ferroelectric orthorhombic HfO2, magnesium atom occupying a hafnium lattice site complexed with a silicon atom occupying a hafnium lattice site, charge -2, C1 symmetry, local vibrational mode: the 2nd highest of 2, mainly a stretch of O-Si | r2SCAN meta-GGA (remark: its lab check passed, but had no case like this; the structure may be metastable in r2SCAN; may lie within the host's longitudinal optical band) | wave number within the harmonic approximation: 804 cm^-1 | wavenumber ν̃ in the harmonic approximation (Si-30 replacing Si-28 on the defect's Si site): 799 cm^-1
α-cristobalite SiO2(101) slab bearing 4.9 single silanols (≡Si-OH) per square nanometer of surface, band of the O-H stretch of weakly hydrogen-bonded OH bonded to Si (one mode per cell) at the reacting site after the step O-Hf(OMe)3* + H2S → O-Hf(OMe)2(SH)* + MeOH (earlier: Hf(OMe)4 monomer binds at O-H and loses OMe as MeOH), lateral cell size 1.6 nm² | rev-vdW-DF2 (remark: such values missed their lab check in r2SCAN+rVV10; the product may have lower forms) | wave number (harmonic): 3506 cm^-1
bare Ge(100), with buckled dimers (p(2×2)), band of the torsion of CH3 bonded to N (4 modes per cell) at the reacting site after the step Hf(NEtMe)4 → Hf(NEtMe)3* + NEtMe*, 1.3 nm² cell | r²SCAN+rVV10 (remark: the product may have lower forms) | intensity-weighted harmonic frequency ΣI_iω_i/ΣI_i: 325 cm^-1 | vibrational wavenumber in the harmonic approximation with hydrogen exchanged for deuterium: 280 cm^-1
Ru(0001) (clean), band of the Zn-C stretch of CH2 bonded to C and Zn (one mode per cell) at the reacting site after the step ZnEt2 → ZnEt* + Et*, lateral cell size 1.0 nm² | DFT (PBEsol) (remark: such values missed their lab check in r2SCAN+rVV10; the product may have lower forms) | wave number (harmonic): 503 cm^-1
uncovered InP(110), band of the antisymmetric deformation of CH3 bonded to Si (mixed with the antisymmetric deformation of CH3 bonded to N; 7 modes per cell) at the reacting site after the step SiMe3(NMe2) → SiMe3* + NMe2*, lateral cell size 1.5 nm² | DFT (PBEsol) (remark: the product may have lower forms) | intensity-weighted harmonic frequency ΣI_iω_i/ΣI_i: 1370 cm^-1
monoclinic ZrO2, nitrogen atom occupying an oxygen lattice site complexed with a titanium atom occupying a zirconium lattice site, charge +4, at a 3-fold site of O, C1 symmetry, local vibrational mode: the 2nd highest of 2, an asymmetric O-N-O stretch | RPBE at r²SCAN's lattice (remark: its lab check passed, but had no case like this) | wave number within the harmonic approximation: 885 cm^-1
bixbyite In2O3 (#206), silicon atom occupying an indium lattice site complexed with a titanium atom occupying an indium lattice site, charge +2, C1 symmetry, further mode above the host's phonon bands: the only one, largest on an O with 3 In as neighbours | r2SCAN meta-GGA | wave number within the harmonic approximation: 669 cm^-1
β-Si3N4(0001) surface terminated with 6.0 NH2 and 6.0 NH per nm², band of the scissor of NH2 bonded to Hf and Si (mixed with the scissor of NH2 bonded to Hf; 4 modes per cell) at the reacting site before the step N-HfCl2(NH2)* + NH3 → N-HfCl(NH2)2* + HCl (earlier: HfCl4 binds at N-H and loses Cl as HCl, then NH3 replaces the grafted group's Cl with NH2, releasing HCl), lateral cell size 1.5 nm² | rev-vdW-DF2 (remark: such values missed their lab check in r2SCAN+rVV10) | intensity-weighted harmonic frequency ΣI_iω_i/ΣI_i: 1510 cm^-1
amorphous InGaZnO4 with 6.9 OH per nm², band of the bend of OH bonded to Ga (one mode per cell) at the reacting site before the step O-H* + O-SiMe2(NMe2)* → (O)2SiMe2* + HNMe2 (earlier: SiMe2(NMe2)2 binds at O-H and loses NMe2 as HNMe2), 1.2 nm² cell | DFT (PBEsol) (remark: such values missed their lab check in r2SCAN+rVV10; one small patch, and a learned potential made the glass) | wave number (harmonic): 833 cm^-1
Si(100)-(2×1) with 0.5 ML OH and 0.5 ML H (one of each on every dimer, OH all on one side of the row), band of the Hf-O stretch of O bonded to Hf and Si (mixed with the motion of the slab's own bonds; Si-O stretch of O bonded to Hf and Si; one mode per cell) at the reacting site before the step O-H* + O-HfCl3* → (O)2HfCl2* + HCl (earlier: HfCl4 binds at O-H and loses Cl as HCl), lateral cell size 1.2 nm² | rev-vdW-DF2 | wave number (harmonic): 476 cm^-1
Ga2O3(010) (β phase, hydroxylated, terminal OH 5.8/nm², bridging OH 5.8/nm²), band of the torsion of OH bonded to Ga (mixed with the Ga-O stretch of OH bonded to two Ga; the lower in wavenumber of 2 such; 2 modes per cell), lateral cell size 1.4 nm² | r²SCAN+rVV10 (remark: such values missed their lab check in r2SCAN+rVV10; noisy force constants; less sure, as it couples to atoms that were held) | intensity-weighted harmonic frequency ΣI_iω_i/ΣI_i: 441 cm^-1
Mo(110) (clean), band of the symmetric C-H stretch of CH3 bonded to C (2 modes per cell) at the reacting site after the step AlMe2(OiPr) → AlMe(OiPr)* + Me*, lateral cell size 1.1 nm² | DFT (PBEsol) (remark: such values missed their lab check in r2SCAN+rVV10; the product may have lower forms) | intensity-weighted harmonic frequency ΣI_iω_i/ΣI_i: 2922 cm^-1
fluorinated wurtzite ZnO(10-10), with 11.9 F per nm², band of the antisymmetric Zn-F stretch of F bonded to three Zn (mixed with the skeletal bend at Zn bonded to four F and O; skeletal bend at Zn bonded to two F and two O; 10 modes per cell), lateral cell size 1.3 nm² | DFT (PBEsol) (remark: such values missed their lab check in r2SCAN+rVV10; less sure, as it couples to atoms that were held) | intensity-weighted harmonic frequency ΣI_iω_i/ΣI_i: 359 cm^-1
2H-WSe2 (#194), nitrogen atom occupying a selenium lattice site complexed with a rhenium atom occupying a tungsten lattice site, 2H polytype, at the measured lattice, charge 0, Cs symmetry, local vibrational mode: the 3rd highest of 4, mainly a stretch of Re-N | RPBE | wave number within the harmonic approximation: 538 cm^-1
wurtzite GaN (#186), boron atom occupying a gallium lattice site complexed with a scandium atom occupying a gallium lattice site, charge 0, Cs symmetry, local vibrational mode: the highest of 6 | r2SCAN meta-GGA | wave number within the harmonic approximation: 789 cm^-1 | harmonic wavenumber ν̃ after ¹¹B → ¹⁰B isotope substitution of the defect boron atom: 809 cm^-1
wurtzite AlN (#186), titanium atom occupying an aluminum lattice site complexed with hydrogen at an interstitial site, charge -1, Cs symmetry, local vibrational mode: the 2nd highest of 3 | HSE06 at r²SCAN's lattice | wave number within the harmonic approximation: 1543 cm^-1
bare Ir(111), band of the antisymmetric deformation of CH3 bonded to Al and Ir (the higher in wavenumber of 2 such; one mode per cell) at the reacting site before the step Cl* + AlMe2* → AlMe2Cl (earlier: AlMe2Cl monomer dissociates at its bond to Cl), 1.0 nm² cell | DFT (PBEsol) (remark: such values missed their lab check in r2SCAN+rVV10) | wave number (harmonic): 1393 cm^-1
Si0.5Ge0.5(100), with OH on each dimer's Si and H on its Ge, on alternate sides of the row, band of the bend of OH bonded to Si (mixed with the Si-O stretch of OH bonded to Si; motion of the slab's own bonds; 2 modes per cell) at the reacting site after the step O-H* + MoO2Cl2 → O-MoO2Cl* + HCl, lateral cell size 1.2 nm² | rev-vdW-DF2 (remark: one random arrangement of the alloy; the product may have lower forms) | intensity-weighted harmonic frequency ΣI_iω_i/ΣI_i: 915 cm^-1
2H-MoS2 (#194), nitrogen atom occupying a sulfur lattice site, 2H polytype, at the measured lattice, charge -1, C3v symmetry, local vibrational mode: the 3rd highest of 3, mostly of atoms other than the defect's N, in a phonon gap | RPBE (remark: its lab check passed, but had no case like this) | wave number within the harmonic approximation: 253 cm^-1
wurtzite BeO (#186), vacant oxygen site complexed with hydrogen at an interstitial site, charge -1, Cs symmetry, local vibrational mode: the 2nd highest of 3 | HSE06 at r²SCAN's lattice | wave number within the harmonic approximation: 1695 cm^-1
zinc-blende GaAs (F-43m), B on Ga's site next to interstitial H, charge +1, Cs symmetry, local vibrational mode: the 4th highest of 6 | r2SCAN meta-GGA (remark: the structure may be metastable in r2SCAN) | wave number within the harmonic approximation: 492 cm^-1 | harmonic wavenumber ν̃ after ¹¹B → ¹⁰B isotope substitution of the defect boron atom: 515 cm^-1
hydroxylated (0001) surface of α-Al2O3 at a bridging OH coverage of 15.3 nm⁻², band of the bend of OH bonded to two Al and Ru (mixed with the bend of OH bonded to two Al; the highest in wavenumber of 3 such; one mode per cell) at the reacting site after the step O-H* + RuCp2 → O-Ru(C5H5)* + CpH, lateral cell size 1.4 nm² | rev-vdW-DF2 (remark: such values missed their lab check in r2SCAN+rVV10; the product may have lower forms) | wave number (harmonic): 1092 cm^-1